Q: What does vdW-DF3-opt2 give for hcp yttrium (P63/mmc)?
A: The μ_spin(Y) is 0.00 μB.

Measurements on YFe2 (Fd-3m) find an ordered moment of 1.77 μB (MgCu2 type, for Fe).
Q: What does revTPSS give for C15 YFe2 (Fd-3m)?
A: The μ_spin(Y) is 0.30 μB and the μ_spin(Fe) is 1.98 μB.